Computed values

r2SCAN gives the (023) WMo₇N₁₂ surface [No. 5] a surface energy of 2.38 J/m².
r2SCAN+rVV10 predicts that the (001) CsInZr₂O₆ surface [No. 2] has a surface energy of 0.38 J/m².
PBE predicts that the (0001) BaY₂Au₃Ge₃ surface [No. 164] has a surface energy of 0.57 J/m².
r2SCAN+rVV10 gives the (401̄) K₂BaTe₂ surface [No. 12] (remark: perhaps lowered by a distortion) a surface energy of 0.26 J/m².
r2SCAN predicts that the (011̄2) Hf₃Cu₃Sn₃Sb surface [No. 161] has a surface energy of 1.23 J/m².
r2SCAN+rVV10 gives the (0001) surface of CaI2 [P-3m1] a surface energy of 0.09 J/m².
PBE predicts that the (101̄4) BaLaS₂ surface [No. 166] has a surface energy of 0.43 J/m².
r2SCAN gives the (101̄) Mg₃PdGe₄O₁₂ surface [No. 1] a surface energy of 1.30 J/m².
r2SCAN predicts that the (100) La₂Ru₂Al surface [No. 14] has a surface energy of 0.84 J/m².
PBE gives the (111) La₃Sc surface [No. 221] a surface energy of 0.81 J/m².
PBE gives the (211) VTc surface [No. 221] a surface energy of 3.09 J/m².
r2SCAN predicts that the (10-12) surface of YAuSi [P63/mmc] has a surface energy of 1.22 J/m².
r2SCAN+rVV10 predicts that the (0001) CsPd₃Pb₅ surface [No. 191] (another cut) has a surface energy of 0.37 J/m².
PBE predicts that the (0001) surface of BaLu9 [P-6m2] (another cut) has a surface energy of 0.67 J/m².
r2SCAN+rVV10 predicts that the (101̄1) RaAuAs surface [No. 187] has a surface energy of 0.77 J/m².
r2SCAN gives the (103) surface of Li2BaPt2 [I4/mmm] a surface energy of 0.72 J/m².